Simulation summary

Within r²SCAN, BeHg7SSe7 in P3m1 is found to have a formation energy per atom of -0.27 eV per atom. MgAg₂Te₂ in P3̄m1, No. 164 was studied in PET-OMAD-S (machine-learned potential), where its average volume per atom equals 24.3 Å³/atom.